* Li3 Tl2 (R3̄m): r2SCAN plasma frequency 5.51 eV, rms Fermi velocity 10.0 ×10⁵ m/s, resistivity times mean free path 16.6 ×10⁻¹⁶ Ω m², lowest plasma frequency 4.49 eV, highest plasma frequency 5.95 eV, resistivity times mean free path along best axis 14.5 ×10⁻¹⁶ Ω m²
* Mo1 Rh1 Ru1 W1 (Pmmm): r2SCAN plasma frequency 7.79 eV, rms Fermi velocity 7.04 ×10⁵ m/s, resistivity times mean free path 6.06 ×10⁻¹⁶ Ω m², lowest plasma frequency 7.33 eV, highest plasma frequency 8.12 eV, resistivity times mean free path along best axis 5.67 ×10⁻¹⁶ Ω m²
* Sr2Pt4As2P (I-4m2): r2SCAN plasma frequency 2.67 eV, rms Fermi velocity 2.72 ×10⁵ m/s, resistivity times mean free path 23.1 ×10⁻¹⁶ Ω m², lowest plasma frequency 1.58 eV, highest plasma frequency 3.08 eV, resistivity times mean free path along best axis 17.4 ×10⁻¹⁶ Ω m²
* Ca6 Ni1 Sr2 (Fm3̄m): r2SCAN plasma frequency 3.01 eV, rms Fermi velocity 4.92 ×10⁵ m/s, resistivity times mean free path 27.7 ×10⁻¹⁶ Ω m², spin polarisation of current 7 %
* Cu1 Ti1 Zn1 (P6̄m2): r2SCAN plasma frequency 4.28 eV, rms Fermi velocity 4.04 ×10⁵ m/s, resistivity times mean free path 11.5 ×10⁻¹⁶ Ω m², lowest plasma frequency 2.49 eV, highest plasma frequency 6.53 eV, resistivity times mean free path along best axis 5.24 ×10⁻¹⁶ Ω m²
* As1 Mn1 O2 (P1̄): r²SCAN+U plasma frequency 5.02 eV, rms Fermi velocity 6.48 ×10⁵ m/s, resistivity times mean free path 14.9 ×10⁻¹⁶ Ω m², lowest plasma frequency 1.95 eV, highest plasma frequency 6.14 eV, resistivity times mean free path along best axis 9.83 ×10⁻¹⁶ Ω m²
* Ag1 Pd5 Te1 (P4/mmm): r2SCAN plasma frequency 5.00 eV, rms Fermi velocity 6.65 ×10⁵ m/s, resistivity times mean free path 13.9 ×10⁻¹⁶ Ω m², lowest plasma frequency 4.52 eV, highest plasma frequency 5.85 eV, resistivity times mean free path along best axis 10.1 ×10⁻¹⁶ Ω m²
* La3 Mg3 Sc2 (Immm): r2SCAN plasma frequency 2.02 eV, rms Fermi velocity 1.99 ×10⁵ m/s, resistivity times mean free path 26.5 ×10⁻¹⁶ Ω m², lowest plasma frequency 0.84 eV, highest plasma frequency 2.50 eV, resistivity times mean free path along best axis 18.7 ×10⁻¹⁶ Ω m²
* Ag4 F1 O1 (P2/m): r2SCAN plasma frequency 3.55 eV, rms Fermi velocity 5.75 ×10⁵ m/s, resistivity times mean free path 26.1 ×10⁻¹⁶ Ω m², lowest plasma frequency 2.82 eV, highest plasma frequency 4.26 eV, resistivity times mean free path along best axis 16.9 ×10⁻¹⁶ Ω m²
* TiNbPtAl (Pmmm): r2SCAN plasma frequency 5.33 eV, rms Fermi velocity 5.26 ×10⁵ m/s, resistivity times mean free path 9.54 ×10⁻¹⁶ Ω m², lowest plasma frequency 4.43 eV, highest plasma frequency 6.15 eV, resistivity times mean free path along best axis 7.40 ×10⁻¹⁶ Ω m²
* G-phase MnAl₁₂: r2SCAN plasma frequency 4.34 eV, rms Fermi velocity 6.41 ×10⁵ m/s, resistivity times mean free path 18.2 ×10⁻¹⁶ Ω m²
* Ag2 In1 Zn1 (P4mm): r2SCAN plasma frequency 8.12 eV, rms Fermi velocity 13.4 ×10⁵ m/s, resistivity times mean free path 10.3 ×10⁻¹⁶ Ω m², lowest plasma frequency 7.65 eV, highest plasma frequency 8.34 eV, resistivity times mean free path along best axis 9.84 ×10⁻¹⁶ Ω m²
* Ce2 N6 Np1 U1 (P2₁/c): r2SCAN plasma frequency 0.24 eV, rms Fermi velocity 0.57 ×10⁵ m/s, resistivity times mean free path 618 ×10⁻¹⁶ Ω m², lowest plasma frequency 0.20 eV, highest plasma frequency 0.27 eV, resistivity times mean free path along best axis 470 ×10⁻¹⁶ Ω m²
* Ca7 Ge1 N2 Sn2 (Cmmm): r2SCAN plasma frequency 1.37 eV, rms Fermi velocity 4.73 ×10⁵ m/s, resistivity times mean free path 138 ×10⁻¹⁶ Ω m², lowest plasma frequency 0.55 eV, highest plasma frequency 1.83 eV, resistivity times mean free path along best axis 81.2 ×10⁻¹⁶ Ω m²
* ZrAu2Zn (Fm-3m): r2SCAN plasma frequency 5.67 eV, rms Fermi velocity 7.75 ×10⁵ m/s, resistivity times mean free path 12.3 ×10⁻¹⁶ Ω m²
* Ga1 Pd5 (C2/m): r2SCAN plasma frequency 5.03 eV, rms Fermi velocity 4.85 ×10⁵ m/s, resistivity times mean free path 10.6 ×10⁻¹⁶ Ω m², lowest plasma frequency 4.38 eV, highest plasma frequency 5.34 eV, resistivity times mean free path along best axis 8.99 ×10⁻¹⁶ Ω m²
* Co3 Pt1 (Pmmm): r2SCAN plasma frequency 6.35 eV, rms Fermi velocity 5.13 ×10⁵ m/s, resistivity times mean free path 7.92 ×10⁻¹⁶ Ω m², lowest plasma frequency 5.82 eV, highest plasma frequency 6.90 eV, resistivity times mean free path along best axis 5.70 ×10⁻¹⁶ Ω m²
* Gd1 Ni1 Si2 (Cmcm): r2SCAN plasma frequency 4.51 eV, rms Fermi velocity 6.00 ×10⁵ m/s, resistivity times mean free path 15.4 ×10⁻¹⁶ Ω m², lowest plasma frequency 3.49 eV, highest plasma frequency 5.03 eV, resistivity times mean free path along best axis 12.6 ×10⁻¹⁶ Ω m²
* Ca3 Ga2 Si2 (C2/m): r2SCAN plasma frequency 3.00 eV, rms Fermi velocity 4.90 ×10⁵ m/s, resistivity times mean free path 28.1 ×10⁻¹⁶ Ω m², lowest plasma frequency 2.07 eV, highest plasma frequency 4.03 eV, resistivity times mean free path along best axis 17.1 ×10⁻¹⁶ Ω m²
* ZnSc4N2S (P-6m2): r2SCAN plasma frequency 2.85 eV, rms Fermi velocity 2.96 ×10⁵ m/s, resistivity times mean free path 20.5 ×10⁻¹⁶ Ω m², lowest plasma frequency 1.41 eV, highest plasma frequency 3.35 eV, resistivity times mean free path along best axis 15.7 ×10⁻¹⁶ Ω m²
* Ta1 V1 W6 (P4/mmm): r2SCAN plasma frequency 6.45 eV, rms Fermi velocity 8.17 ×10⁵ m/s, resistivity times mean free path 10.8 ×10⁻¹⁶ Ω m², lowest plasma frequency 6.32 eV, highest plasma frequency 6.71 eV, resistivity times mean free path along best axis 10.1 ×10⁻¹⁶ Ω m²
* Ag2 Mg1 (Cmcm): r2SCAN plasma frequency 8.09 eV, rms Fermi velocity 12.2 ×10⁵ m/s, resistivity times mean free path 9.59 ×10⁻¹⁶ Ω m², lowest plasma frequency 7.87 eV, highest plasma frequency 8.48 eV, resistivity times mean free path along best axis 8.91 ×10⁻¹⁶ Ω m²
* Ga1 Pd8 (I4/mmm): r2SCAN plasma frequency 5.33 eV, rms Fermi velocity 4.57 ×10⁵ m/s, resistivity times mean free path 8.59 ×10⁻¹⁶ Ω m², lowest plasma frequency 5.15 eV, highest plasma frequency 5.67 eV, resistivity times mean free path along best axis 7.23 ×10⁻¹⁶ Ω m²
* As1 U2 (P2₁/m): r2SCAN plasma frequency 2.08 eV, rms Fermi velocity 1.87 ×10⁵ m/s, resistivity times mean free path 23.3 ×10⁻¹⁶ Ω m², lowest plasma frequency 1.50 eV, highest plasma frequency 2.35 eV, resistivity times mean free path along best axis 17.5 ×10⁻¹⁶ Ω m²
* MgGa7 (Fm-3m): r2SCAN plasma frequency 9.71 eV, rms Fermi velocity 13.4 ×10⁵ m/s, resistivity times mean free path 7.37 ×10⁻¹⁶ Ω m²
* Cu2 Pd5 Sb1 Sr2 (P4/mbm): r2SCAN plasma frequency 2.74 eV, rms Fermi velocity 5.36 ×10⁵ m/s, resistivity times mean free path 36.7 ×10⁻¹⁶ Ω m², lowest plasma frequency 2.36 eV, highest plasma frequency 3.38 eV, resistivity times mean free path along best axis 26.7 ×10⁻¹⁶ Ω m²
* Cu3Cr4Te8 (Imm2): r2SCAN plasma frequency 2.16 eV, rms Fermi velocity 4.49 ×10⁵ m/s, resistivity times mean free path 48.0 ×10⁻¹⁶ Ω m², lowest plasma frequency 2.10 eV, highest plasma frequency 2.27 eV, resistivity times mean free path along best axis 44.1 ×10⁻¹⁶ Ω m²
* Ni10Ga3Al3 (Pm): r2SCAN plasma frequency 3.88 eV, rms Fermi velocity 3.73 ×10⁵ m/s, resistivity times mean free path 13.4 ×10⁻¹⁶ Ω m², lowest plasma frequency 3.51 eV, highest plasma frequency 4.28 eV, resistivity times mean free path along best axis 11.5 ×10⁻¹⁶ Ω m²
* Pd2 Si2 Sr1 (I4/mmm): r2SCAN plasma frequency 5.33 eV, rms Fermi velocity 6.14 ×10⁵ m/s, resistivity times mean free path 11.2 ×10⁻¹⁶ Ω m², lowest plasma frequency 5.23 eV, highest plasma frequency 5.53 eV, resistivity times mean free path along best axis 10.9 ×10⁻¹⁶ Ω m²
* V3Pd2Pt3 (Immm): r2SCAN plasma frequency 3.08 eV, rms Fermi velocity 2.41 ×10⁵ m/s, resistivity times mean free path 13.6 ×10⁻¹⁶ Ω m², lowest plasma frequency 2.17 eV, highest plasma frequency 3.60 eV, resistivity times mean free path along best axis 10.2 ×10⁻¹⁶ Ω m²
* Al6 Au3 Y2 (P6̄2m): r2SCAN plasma frequency 3.86 eV, rms Fermi velocity 4.77 ×10⁵ m/s, resistivity times mean free path 17.5 ×10⁻¹⁶ Ω m², lowest plasma frequency 3.36 eV, highest plasma frequency 4.72 eV, resistivity times mean free path along best axis 10.5 ×10⁻¹⁶ Ω m²
* TiTa3B8 (P6/mmm): r2SCAN plasma frequency 7.15 eV, rms Fermi velocity 8.40 ×10⁵ m/s, resistivity times mean free path 8.41 ×10⁻¹⁶ Ω m², lowest plasma frequency 6.19 eV, highest plasma frequency 7.59 eV, resistivity times mean free path along best axis 7.55 ×10⁻¹⁶ Ω m²